Relaxed structures from a DFT study of the gas-phase oxidative addition Mo(EtCp)2 + Si2H6 → Mo(EtCp)2(SiH3)2

They can include metastable forms and fragments. Learned potentials proposed many of the starting structures.

A free molecule (14 C, 24 H, 1 Mo and 2 Si atoms, singlet), relaxed in ωB97X-D3(BJ):
41
pbc="F F F"
Mo 0.094 0.156 -0.183
C -3.602 -1.003 -0.676
H -4.562 -1.122 -1.202
H -3.648 -1.62 0.236
H -2.805 -1.401 -1.32
C -3.339 0.466 -0.355
H -3.328 1.056 -1.284
H -4.168 0.869 0.254
C -2.053 0.715 0.387
C -1.257 1.912 0.338
H -1.43 2.758 -0.321
C -0.251 1.857 1.352
H 0.464 2.641 1.595
C -0.382 0.615 2.013
H 0.246 0.256 2.826
C -1.484 -0.083 1.425
H -1.843 -1.062 1.735
C 3.104 -0.584 2.249
H 3.97 -0.526 1.572
H 3.492 -0.752 3.266
H 2.605 0.396 2.22
C 2.151 -1.703 1.84
H 1.342 -1.811 2.581
H 2.688 -2.668 1.845
C 1.536 -1.528 0.476
C 2.111 -0.871 -0.64
H 3.088 -0.392 -0.665
C 1.22 -1.012 -1.754
H 1.425 -0.665 -2.765
C 0.092 -1.794 -1.338
H -0.723 -2.129 -1.974
C 0.293 -2.092 0.038
H -0.383 -2.668 0.667
Si -0.578 1.021 -2.419
H 0.498 1.595 -3.291
H -1.623 2.091 -2.427
H -1.169 -0.06 -3.278
Si 1.745 1.95 -0.677
H 1.126 3.292 -0.928
H 2.715 2.205 0.442
H 2.622 1.698 -1.86

The reactants' complex (14 C, 24 H, 1 Mo and 2 Si atoms, triplet), relaxed in ωB97X-D3(BJ):
41
pbc="F F F"
Mo 0.531 0.484 -0.687
C -2.232 -1.906 0.493
H -2.602 -2.912 0.747
H -1.31 -1.718 1.066
H -2.987 -1.181 0.834
C -1.97 -1.779 -1.006
H -1.263 -2.561 -1.327
H -2.906 -1.971 -1.561
C -1.424 -0.438 -1.426
C -1.771 0.838 -0.884
H -2.422 1.01 -0.028
C -1.105 1.85 -1.625
H -1.164 2.921 -1.437
C -0.334 1.222 -2.647
H 0.263 1.731 -3.402
C -0.533 -0.197 -2.531
H -0.135 -0.959 -3.202
C 1.868 -3.155 -1.053
H 1.086 -2.72 -1.694
H 1.692 -4.239 -0.98
H 2.834 -3.009 -1.561
C 1.86 -2.507 0.33
H 2.672 -2.939 0.942
H 0.922 -2.752 0.855
C 2.025 -1.009 0.314
C 1.548 -0.112 1.309
H 0.992 -0.406 2.2
C 1.921 1.222 0.951
H 1.757 2.118 1.547
C 2.637 1.15 -0.292
H 3.113 1.98 -0.812
C 2.694 -0.231 -0.678
H 3.178 -0.622 -1.572
Si -1.138 1.91 3.04
H -2.154 2.096 4.113
H 0.195 1.782 3.686
H -1.447 0.65 2.321
Si -1.199 3.769 1.636
H 0.032 3.909 0.818
H -1.347 4.991 2.474
H -2.377 3.69 0.73
